Computed values

PBE predicts that In$_{3}$P$_{2}$Sb in No. 119 has an energy of formation of -0.2 eV per atom.
revPBE predicts that ordered SrTi$_{0.5}$Hf$_{0.5}$O$_{3}$ in No. 123 has an energy of formation of -3.2 eV per atom.